DFT results

According to MACE-MPA-0 (machine-learned potential), InGa2AsSb2 (P3m1) (-4.5% isotropic strain within the (10-10) plane) (remark: without LO-TO splitting) has a highest optical phonon frequency at Γ of 224 cm-1.
At the DSH+SOC level, Rb2KTlI4 (P2/m) shows a computed minimum direct band gap of 5.260 eV.
According to LAK, In3BNP3 (Cm) (remark: doubtful: it includes the strain energy of another functional's geometry) has an E_f of -0.07 eV atom⁻¹.
According to HSE06+D3(BJ), BaBi2O4 (C2/m) (at 3 GPa) has a computed VBM–CBM gap of 3.49 eV.
According to GGA-PBEsol, Sn3InO (Pm-3m) ((001) biaxial strain, ε∥ = +2%, ε⊥ = 0) (remark: without LO-TO splitting) has a highest optical phonon frequency at Γ of 82 cm-1.
According to GGA-PBEsol, Ti3Mo2Zn (P4/mmm) has a ρ(300 K) of 33.5 micro-ohm cm.
According to r²SCAN, Ti4Ni3 (P6/mmm) has a crystal density of 6.428 g/cm^3, a mean nearest-neighbour distance of 2.489 angstrom, an a-axis length of 4.800 angstrom, a unit-cell edge length c of 4.758 angstrom and an average distance from the Ti site to its first coordination shell of 2.822 angstrom.
According to LDA, Ba2Cu (P-3m1) has a DOS near EF (about ±0.2 eV) of 0.907 states/eV per atom and an average electron speed at the Fermi level of 3.835 10⁵ m/s.